First-principles data

Task: estimate the SCAN+rVV10 result for ordered BaTe0.5Se0.5S [Pm] (remark: doubtful: it includes the strain energy of another functional's geometry).
Answer: enthalpy of mixing ΔH_mix from the Cmcm end members BaSeS and BaTeS 6.235 meV/atom